Simulation summary

Within transition-state theory on rev-vdW-DF2//r2SCAN+rVV10, the reaction C4H9S* → C4H8 + S* + H* at a full inhibitor layer of butanethiol (bound by BuSH + F* → C4H9S* + HF; 4.2 per nm²) on fluorine-functionalized amorphous HfO$_{2}$ at a coverage of 6.7 F/nm² (1.19 nm² cell) (remark: r2SCAN+rVV10 missed its lab check on layers' densities and losses; one patch of a glass that a learned potential made; the loss may only thin the layer; the slab has a lower form) is found to have a log10 of the site-normalized net reaction rate in s⁻¹ at 150 °C, with competing channels neglected of -11.2, a log10 of the site-normalized net reaction rate in s⁻¹ at 250 °C, with competing channels neglected of -6.5, a log10 of the site-normalized net reaction rate in s⁻¹ at 350 °C, with competing channels neglected of -3.4 and a log10 of the site-normalized net reaction rate in s⁻¹ at 450 °C, with competing channels neglected of -1.1.
Within transition-state theory on rev-vdW-DF2//r2SCAN+rVV10, the reaction Hf(NMe2)4 → Hf(NMe2)3* + NMe2* (Hf(NMe2)4 = tetrakis(dimethylamido)hafnium) at a full inhibitor layer of (dimethylamino)dimethyl(octyl)silane (bound by SiMe2(nOct)(NMe2) → SiC11H26N* + CH3*; 1.3 per nm²) on W (110), bare (1.48 nm² cell, gas at 10 Pa) (remark: not checked against measurements; a product has no bond to the surface, and might desorb; an unconfirmed saddle; includes a rearrangement of the surface; its electronic state is in doubt; the inhibitors move aside, over an unknown barrier; the product can fall back, so it assumes a further step that takes 1 s; with estimated vibrations) is found to have a log10 of the site-normalized net reaction rate in s⁻¹ at 150 °C, with competing channels neglected of -23.8, a log10 of the site-normalized net reaction rate in s⁻¹ at 250 °C, with competing channels neglected of -20.6 and a log10 of the site-normalized net reaction rate in s⁻¹ at 350 °C, with competing channels neglected of -19.0.